According to PW91, a sheet of TiZrPTe2 has a density of states within about 0.2 eV of the Fermi level of 0.465 states/eV per atom. According to DFT-PBEsol, MgCuPCl (Pmm2, orthorhombic) (+1.5% strain along [100], no Poisson relaxation) has a density of states within about 0.2 eV of the Fermi level of 0.271 states/eV per atom and a mean Fermi velocity of 4.646 10⁵ m/s. At the vdW-DF-cx level, ZrNi4Zn (F-43m) (+1.6% biaxial strain in the (110) plane, other dimensions held) shows a density of states within about 0.2 eV of the Fermi level of 0.646 states/eV per atom, an energy relative to the unstrained cell of 8.857 meV/atom and a mean in-plane stress, positive in tension of 6.668 GPa. According to vdW-DF-cx, intermetallic NiCoPt2 (Cmmm, orthorhombic) (-2% isotropic strain within the (010) plane) has a density of states within about 0.2 eV of the Fermi level of 1.275 states/eV per atom, a mean Fermi velocity of 3.025 10⁵ m/s, a spin polarisation near the Fermi level of -56.87 % and a largest spin moment on one atom of 1.740 μB.